tetragonal gold nickel arsenide Au5NiAs (P4/mmm) by HSE06 => density of states N(E) averaged over approximately E_F ± 0.2 eV 0.399 states/eV per atom, single-crystal elastic constant C11 147.8 GPa, single-crystal elastic constant C12 93.23 GPa, single-crystal elastic constant C13 111.7 GPa, single-crystal elastic constant C33 136.4 GPa, single-crystal elastic constant C44 27.60 GPa
CdI2-type SiS2 by B1WC => calculated VBM–CBM gap 2.29 eV
Ag7Tl (Fm-3m) by HSE06 => lowest optical phonon frequency at Γ (imaginary shown as negative) 55.44 cm-1
Li2PbNb2O7 (I4/mmm) by WC => electron effective mass 0.42 m_0